Calculated properties

Calculations on Hf3 Pd12 Zr1 (space group P4/mmm, tetragonal) with DFT (r2SCAN) yield an absorption of a small sphere in water (400 to 700 nm) of 6.0 μm²/μm³ and an absorption of a small sphere in water (700 to 1350 nm) of 1.5 μm²/μm³.
Calculations on Al2 Ca3 Ge4 (space group C2/m, monoclinic) with DFT (r2SCAN) yield a formation energy of -0.58 eV/atom.
Calculations on Au5 Pd6 Sn1 (space group Immm, orthorhombic) with DFT (r2SCAN) yield a volume of 16.4 Å³/atom.
Calculations on Bi2 Ga1 Rb3 (space group Ibam, orthorhombic) with r²SCAN+rVV10 yield an electron effective mass of 0.09 m_e.
Calculations on C24H30CdN4O10S2 (space group C2) with r²SCAN+rVV10 yield a mean Bader charge (N) of -1.34 e, a mean Bader charge (H) of 0.14 e, a mean Bader charge (Cd) of 1.46 e, a mean Bader charge (C) of 0.27 e, a mean Bader charge (O) of -1.32 e and a mean Bader charge (S) of 3.15 e.
Calculations on Au5 Cu2 Zn5 (space group C2/m, monoclinic) with DFT (r2SCAN) yield a mean interband ε2 from 800 to 2500 nm of 32.
As measured, CsBr (CsCl type, Pm-3m) has a band gap of 7.3 eV (mostly low-temperature values). Calculations on rock-salt CsBr with r²SCAN+SOC yield a r2SCAN gap with the coupling of 4.84 eV.
Calculations on B2 Ge1 Rh5 Sc2 (space group P4/mbm, tetragonal) with DFT (r2SCAN) yield a plasma frequency of 2.93 eV, a rms Fermi velocity of 4.77 ×10⁵ m/s, a resistivity times mean free path of 28.4 ×10⁻¹⁶ Ω m², a lowest plasma frequency of 1.55 eV, a highest plasma frequency of 4.57 eV and a resistivity times mean free path along best axis of 11.9 ×10⁻¹⁶ Ω m².
With DFT (r2SCAN), we obtain for Ga1 Pt2 (space group Pnma, orthorhombic) a reflectance (450 nm) of 51 %, a reflectance (550 nm) of 58 %, a reflectance (633 nm) of 62 % and a reflectance (650 nm) of 62 %.
Calculations on As4 Cu1 Zr2 (space group P-4m2, tetragonal) with DFT (r2SCAN) yield a plasma frequency of 4.78 eV, a rms Fermi velocity of 9.08 ×10⁵ m/s, a resistivity times mean free path of 21.0 ×10⁻¹⁶ Ω m², a lowest plasma frequency of 1.72 eV, a highest plasma frequency of 5.72 eV and a resistivity times mean free path along best axis of 14.9 ×10⁻¹⁶ Ω m².
Calculations on H2 Si1 Sr3 (space group Cmcm, orthorhombic) with r²SCAN+SOC yield a valence spin splitting of 0.00 meV, a valence spin splitting coefficient α of 0.00 eV Å, a conduction spin splitting of 0.00 meV and a conduction spin splitting coefficient α of 0.00 eV Å.
With DFT (r2SCAN), we obtain for Ba2 Bi1 Pd4 Sn3 (space group P-4m2, tetragonal) a calculated band gap of 0.00 eV.
With DFT (r2SCAN), we obtain for Ag1 La2 Mg1 (space group P4/mmm, tetragonal) an electrons per atom (filled shells, La 5d) of 2.5, a band centre from the Fermi level (filled shells, La 5d) of -1.29 eV, an electrons per atom (filled shells, La 4f) of 0.1, a band centre from the Fermi level (filled shells, La 4f) of -0.94 eV, an electrons per atom (filled shells, Ag 4d) of 9.7 and a band centre from the Fermi level (filled shells, Ag 4d) of -4.99 eV.
With DFT (r2SCAN), we obtain for Ag5 Pd1 Zn6 (space group Immm, orthorhombic) a plasma frequency of 8.35 eV, a rms Fermi velocity of 12.6 ×10⁵ m/s, a resistivity times mean free path of 9.23 ×10⁻¹⁶ Ω m², a lowest plasma frequency of 7.86 eV, a highest plasma frequency of 8.64 eV and a resistivity times mean free path along best axis of 8.79 ×10⁻¹⁶ Ω m².
Calculations on Am1 F8 Ra2 (space group C2/m, monoclinic) with DFT (r2SCAN) yield a nearest neighbours (Am–F) of 2.13 Å, a nearest neighbours (F–F) of 2.44 Å and a nearest neighbours (Ra–F) of 2.70 Å.
Calculations on C12H10O4 (space group P-1, triclinic) with r²SCAN+rVV10 yield a mean Bader charge (C) of 0.29 e, a mean Bader charge (H) of 0.13 e and a mean Bader charge (O) of -1.20 e.